Calculated properties

CrB-type NiB, selenium replacing boron, substituted fraction x = 1/12 by PBEsol -> density of states within about 0.4 eV of the Fermi level 0.409 states/eV per atom
Cu2RuTa (I4/mmm, tetragonal), molybdenum replacing ruthenium, substituted fraction x = 1/9 by HSE06 -> density of states within about 0.4 eV of the Fermi level 0.344 states/eV per atom